Q: What does PBEsol+DMFT at 600 K with a fixed double counting, paramagnetic give for VCrMn4Co6B6 (Pmm2, No. 25) (double counting: fixed, bands: pbesol, kelvin: 600)?
A: The DMFT spectral gap in the paramagnetic state is 0.0 eV, the DMFT long-time local moment along one axis in the paramagnetic state, maximum over sites is 2.20 Bohr magnetons and the largest single-axis instantaneous local moment from dynamical mean-field theory is 2.78 Bohr magnetons.

Q: What does DFT (r2SCAN) give for Ho4Ga2AlSi2 (Amm2)?
A: The E_form is -0.8 eV atom⁻¹.